First-principles data

compound	system	method	remark	surface-normal component of the infrared intensity per cell [km/mol]
SiO2(101) (α-cristobalite, 4.9 single silanols/nm²)	band of the torsion of OH bonded to Hf (one mode per cell) at the reacting site after the step Hf-O-H* + SiMe3(NMe2) → Hf-O-SiMe3* + HNMe2 (earlier: HfCl4 binds at O-H and loses Cl as HCl, then H2O replaces the grafted group's Cl with OH, releasing HCl (three times)), cell covering 1.6 square nanometres	rev-vdW-DF2	not checked against measurements; another conformer than in r2SCAN+rVV10; the product may have lower forms; less sure, as it couples to atoms that were held	15
(2×1) Si(001) with H termination everywhere else	band of the Ge-B stretch of BH2 bonded to Ge and Si (mixed with the bend of SiH bonded to B and two Si; skeletal bend at SiH bonded to B and two Si; the lower in wavenumber of 2 such; one mode per cell) at the reacting site after the step BH3(g) → BH2* + H* (at the two atoms of one dimer (bare Si and bare Ge)), cell covering 2.4 square nanometres	rev-vdW-DF2	not checked against measurements; other bonds also changed, which the equation doesn't show; the product may have lower forms	0.7